Simulation summary

In experiments on HfSe2 (P-3m1), the density is 7.46 g/cm³. Within r2SCAN+rVV10, 1T-HfSe2 [P-3m1] is found to have a crystal density of 7.38 g/cm3, an E_hull (compound itself excluded from the hull) of -212 meV per atom and a cohesive energy of 5.58 eV atom⁻¹.

When NaAsS2 (monoclinic, P21/c) is measured, the density is 2.86 g/cm³ (directly measured density). NaAsS₂ [#148] was studied in r2SCAN+rVV10, where its crystal density equals 2.84 g/cm3, its E_hull (compound itself excluded from the hull) equals 27 meV per atom and its cohesive energy equals 3.28 eV atom⁻¹.

Within r2SCAN meta-GGA, CaAu₃Sn₂ [#12] is found to have a crystal density of 10.87 g/cm3, an E_hull (compound itself excluded from the hull) of 24 meV per atom, a cohesive energy of 3.59 eV atom⁻¹ and a total DOS at the Fermi energy of 0.31 per eV per atom.

Within r2SCAN meta-GGA, BaSi₂O₂N₂ [#60] is found to have a crystal density of 4.53 g/cm3, an E_hull (compound itself excluded from the hull) of -5 meV per atom and a cohesive energy of 6.09 eV atom⁻¹.

Within r2SCAN+rVV10, Sc₃InS₆ [#146] is found to have a crystal density of 3.45 g/cm3, an E_hull (compound itself excluded from the hull) of 40 meV per atom and a cohesive energy of 5.17 eV atom⁻¹.

BiOS [#64] was studied in rev-vdW-DF2, where its crystal density equals 7.72 g/cm3 and its E_hull (compound itself excluded from the hull) equals 57 meV per atom.

When GaP (F-43m) is measured, the density is 4.13 g/cm³ (theoretical density) and the cohesive energy is 711 kJ/mol, or 3.68 eV per atom. Within r2SCAN+rVV10, zinc blende gallium phosphide is found to have a crystal density of 4.16 g/cm3 and a cohesive energy of 3.80 eV atom⁻¹.

Within r2SCAN meta-GGA, TlSrO₂ [#65] is found to have a crystal density of 8.02 g/cm3, an E_hull (compound itself excluded from the hull) of 38 meV per atom and a cohesive energy of 4.24 eV atom⁻¹.